compound, space group, method, result
Zn2Ge2AsP3, C2, HSE06, theoretical min. direct gap 1.94 eV; theoretical band gap with SOC 1.80 eV; crystallographic density D_x 4.44 g cm⁻³; decomposition energy (negative if stable) 4 meV/atom
Sc4PtGe3, Pmm2, r²SCAN, magnetic moment 0.00 μB per atom
NiPdTe, Pnma, r²SCAN, crystallographic density D_x 9.75 g cm⁻³; decomposition energy (negative if stable) 28 meV/atom; cohesion energy 3.91 eV per atom; total DOS at the Fermi energy 0.48 per eV per atom
La3BiO7, Cmcm, r²SCAN, largest principal value of the r2SCAN BTE lattice thermal conductivity tensor at 300 K 4.30 W/mK
SrZn2O3, Immm, "r2SCAN, at 300 K with vibrations", vibrationally corrected r²SCAN volume at 300 K 12.50 Å³/atom
Ti4GeN3, P63/mmc, r²SCAN, magnetic moment 0.00 μB per atom
jacobsite (manganous ferrite), -, HSE06, "Λ_50 at 300 K (phonon BTE, HSE06) 101.1 nm; HSE06-BTE ratio of four-phonon to total scattering for heat-conducting modes at T = 300 K 5.4 %"
NaTl3Te2, C2/m, perturbation theory (r2SCAN), high-frequency dielectric constant used as input to AMSET 9.6